[optB88-vdW] NbSe2Te2W in P3m1: density of states within about 0.4 eV of the Fermi level = 0.469 states/eV per atom
[PBE] ordered Hf0.5Ti0.5N in P-6m2, neutral boron interstitial, 36-atom cell: largest shift of a host atom = 0.588 Å
[r2SCAN] rock-salt ZrN in Fm-3m: lattice constant a = 4.586 Å, density = 7.246 g/cm³, mean distance to the nearest neighbour = 2.293 Å, shortest distance between two atoms = 2.293 Å; vs experimental value: a = 4.577 Å (fcc), density 7.3 g/cm³ (rocksalt, X-ray density)
[PBEsol] HfTiC in R3m: density of states within about 0.2 eV of the Fermi level = 0.577 states/eV per atom, mean Fermi velocity = 3.255 10⁵ m/s